Calculated properties

We ran r2SCAN molecular dynamics on the recoil ejection of AlBr from the surface of (110) surface of aluminum, initially bare, with 1.1 bromine atoms added per square nanometer (0.90 nm² cell, 0 K, one simulation of a 2.765 eV kick along the outward normal to the whole AlBr unit, which is anchored by 7 Al-Al bonds and whose Al sits 2.32 Å below the top atom) and found that its sum of the sphere-projected local magnetic moments on the AlBr at 23.44 fs is 0.00 Bohr magnetons, its sum of the sphere-projected local magnetic moments on the AlBr at 50.71 fs is 0.00 Bohr magnetons, its sum of the sphere-projected local magnetic moments on the AlBr at 81.88 fs is 0.00 Bohr magnetons, its sum of the sphere-projected local magnetic moments on the AlBr at 120.84 fs is 0.00 Bohr magnetons and its sum of the sphere-projected local magnetic moments on the AlBr at 171.48 fs is 0.00 Bohr magnetons.